{"compound": "rutile stannic oxide", "space_group": "P42/mnm, no. 136", "system": "point defect Ta(Sn)", "method": "HSE06 + a hydrogenic model with r²SCAN's band mass", "remark": "spin-orbit coupling matters here, and is left out; less sure for a partly filled d or f shell; the host's gap may be too narrow; this method missed its lab check", "charge-state transition level (+1/0) referenced to the VBM [eV]": 2.84, "charge-state transition level (+1/0) under the CBM [eV]": 0.03}